| compound | symmetry | case | method | remark | result |
|---|---|---|---|---|---|
| silver in place of an titanium atom in amorphous Ti₃₈B₂₅N₃₇ | - | site average | DFT-r2SCAN | not checked against measurements; a learned potential made the glass | substitution energy relative to bulk Ag and bulk Ti 4.11 eV |
| gaseous Hf(SiMe3)4 | - | - | PBE0-D3(BJ) | - | Hf-L bond length (L bound through Si) 2.736 Å; intrinsic atomic orbital partial charge on the central hafnium 0.99 e; QTAIM charge on the central Hf 1.64 e |
| ferroelectric lithium tantalate | R3c, No. 161 | nitrogen interstitial (Nᵢ), μ_i = μ_i(pure element) for every species | DFT-HSE06 | a lower state may be missing; not checked against measurements | defect formation energy at mid-gap 4.51 eV; energetically most favorable charge state, Fermi level halfway between VBM and CBM 0.00 e; formation energy (charge +3, Fermi level at VBM) -2.99 eV; formation energy (charge +2, Fermi level at VBM) -0.70 eV; formation energy (charge 0, Fermi level at VBM) 4.51 eV; formation energy (charge -1, Fermi level at VBM) 7.94 eV |
| non-crystalline In-Ga oxide with In and Ga in a 3:1 molar ratio | - | - | DFT-r2SCAN | a learned potential made the glass; sensitive to soft modes | ionic part of the static dielectric constant 11.1 |